First-principles data

At the r2SCAN level, Au₂CuLa₂Pt₃ (Cm) (+1.2% biaxial strain parallel to (001)) (remark: doubtful) shows a density of states N(E) averaged over approximately EF ± 0.2 eV of 0.295 states/eV per atom.